r²SCAN+rVV10 predicts that the reaction OH* → O* + H* (ligand's decomposition on a metal; following H2O → OH* + H) on bare Co(0001) facet (0.84 nm² surface cell) has a TS bond length of the O–H bond that is cleaved of 1.35 Å and a lower bound on the imaginary frequency of the transition state of 1264 cm-1.